Within DFT (r2SCAN), the (1 1 0) surface plane of MgPt$_{7}$ (space group #225) is found to have a surface energy of 1.90 J/m2. The (0001) surface plane of PtSe$_{2}$ (space group #166) was studied in r2SCAN+rVV10, where its surface energy equals 0.17 J/m2. The (11$\bar{2}$3) surface plane of Mn$_{3}$O$_{6}$Te (space group #148) was studied in r2SCAN+U (remark: may be polar), where its surface energy equals 0.95 J/m2. Within DFT (r2SCAN), the (1 1 2) surface plane of AsLaO$_{4}$ (space group #88) is found to have a surface energy of 0.89 J/m2. Within DFT (r2SCAN), the (11-21) surface of La2Pd6P3 (space group P-62m) is found to have a surface energy of 1.18 J/m2. Within DFT (r2SCAN), the (1 1 0) surface plane of NbW$_{4}$ (space group #12) is found to have a surface energy of 3.60 J/m2. The (31-1) surface of Ni13Ga9 (space group C2/m) (no spin) was studied in DFT (r2SCAN), where its surface energy equals 1.85 J/m2. Within DFT (r2SCAN), the (110) surface of Ba2CrO4 (space group P21/c) is found to have a surface energy of 0.72 J/m2. The (0 1 1) surface plane of Ba$_{2}$O$_{3}$Zn (space group #62) was studied in DFT (r2SCAN), where its surface energy equals 0.67 J/m2. Within r2SCAN+rVV10, the (10$\bar{1}$2) surface plane of Bi$_{3}$OTe$_{3}$ (space group #176) is found to have a surface energy of 0.36 J/m2. Within RPBE, the (2 1 1) surface plane of BiPdSe (space group #198) is found to have a surface energy of 0.40 J/m2. Within DFT (r2SCAN), the (0 0 1) surface plane of Bi$_{5}$PS$_{6}$ (space group #12) is found to have a surface energy of 0.08 J/m2. Within DFT (r2SCAN), the (1 0 3) surface plane of HfVW (space group #74) is found to have a surface energy of 2.68 J/m2. The (0 0 1) surface plane of S$_{7}$Y$_{5}$ (space group #12) was studied in r2SCAN+rVV10, where its surface energy equals 0.81 J/m2. The (112) surface of ZrCuGe (space group Pnma) was studied in DFT (r2SCAN), where its surface energy equals 1.74 J/m2. The (0 2 1) surface plane of NiRh$_{2}$Tb$_{2}$ (space group #64) (no spin) was studied in DFT (r2SCAN), where its surface energy equals 1.47 J/m2.